Computed values

[DFT (r2SCAN)] ordered NbAs0.25P0.75 (#25), +2% biaxial strain in the (001) plane: atomic volume = 17 Å3/atom